B2GP-PLYP-D3(BJ)//ωB97X-D3(BJ) gives gaseous Ru(PH3) (name: (phosphine)ruthenium) (remark: not checked against measurements; a species has a lower, rearranged form; a ground state's spin is unsure) an adiabatic EA of 0.59 eV.
r²SCAN ΔSCF on r²SCAN+rVV10 geometries predicts that a Cl atom (bonded to Hf; one of 2 alike) of intact adsorbed HfCl4 on adsorbate-free Al(111) (θ = 0.91 nm⁻²) (remark: its lab check passed, but had no case like this) has a Cl 2p3/2 core-level binding energy relative to EF (calibrated against one experimental peak) of 198.57 eV.
PBEsol ΔSCF on r²SCAN+rVV10 geometries predicts that a surface Zr atom (bonded to 6 O, and to Xe of the adsorbate; 1.2 Å below the adsorbate-free surface's top heavy atom) beside reacted XeF2 (split into Xe (on Zr) and 2 × F (on Zr)) on bare m-ZrO2(-111) surface (θ = 0.75 nm⁻²) (remark: its lab check passed, but had no case like this; other products may be lower; less sure for a transition metal in a compound) has a Zr 3d5/2 binding energy shift relative to the substrate peak of 0.08 eV.
harmonic transition-state theory on r²SCAN+rVV10//rev-vdW-DF2 gives the reaction Ti(Cp)* → Ti(cyclo[CCHCHCHCH])* + H* on Si/Ti-terminated C54-TiSi2(131) (axes a < b < c) (remark: the same calculation in rev-vdW-DF2 missed its lab check on barriers) a log10 of the forward rate constant in s⁻¹ at 200 °C of 2.9, a log10 of the forward rate constant in s⁻¹ at 300 °C of 4.7, a log10 of the forward rate constant in s⁻¹ at 400 °C of 5.9 and a log10 of the backward rate constant in site⁻¹ s⁻¹ at 300 °C and unit coverages of 8.7.
PBE0-D3(BJ)//ωB97X-D3(BJ) gives the reactant complex of the gas-phase abstraction MoH2Cp2 + CH3 → MoHCp2 + CH4 (doublet) (remark: not checked against measurements) an enthalpy at 298 K with respect to the infinitely separated reactants of -6.0 kJ/mol.
RPBE + transition-state theory with r²SCAN vibrations predicts that palladium monosilicide (Pnma) (at stoichiometry) (remark: the same calculation in r2SCAN missed its lab check on diffusion in compounds; a lower path may exist) has a local Arrhenius slope −kB ∂ln D/∂(1/T) at 300 °C for net-transport, non-tracer D of Pd along c of 2.19 eV, a log₁₀ of the c-axis Pd diffusivity for net mass transport (not the tracer diffusivity) in cm²/s at 100 °C of -31.3, a log₁₀ of the c-axis Pd diffusivity for net mass transport (not the tracer diffusivity) in cm²/s at 300 °C of -21.0 and a log₁₀ of the c-axis Pd diffusivity for net mass transport (not the tracer diffusivity) in cm²/s at 400 °C of -18.1.
DFT (r2SCAN) predicts that an O atom (bonded to 2 In, 1 Ga and 1 Zn; 3.16 Å from the defect) at an O vacancy holding two H (charge 0; as two H on metals; the missing O was bonded to 1 Ga and 3 Zn; nearest metals Zn at 1.7 Å, Zn at 1.9 Å, Zn at 2.5 Å, Ga at 3.1 Å and In at 3.4 Å) in amorphous InGaZnO4 (remark: not checked against measurements; a learned potential made the glass; with the core hole its sign may differ) has an initial-state contribution to the O 1s binding energy shift from the average over O atoms in the defect-free film of -0.01 eV and an O 1s binding energy shift in the initial-state approximation, relative to the same atom without the defect of -0.12 eV.
r²SCAN+rVV10 predicts that the etch step (*Ge)2(*GeH)GeH + HBr(g) → (*Ge)2GeHBr + *GeH2 (HBr breaking the Ge-Ge dimer bond) on dimerized Ge(100)-(2×1) with one terminal Ge-H bond per dimer atom (A_cell = 1.28 nm²) (remark: not checked against measurements) has an adsorption energy of the pre-reaction complex (negative if exothermic) of -0.17 eV and a reaction energy ΔEr (product relative to isolated reactants) of -0.72 eV.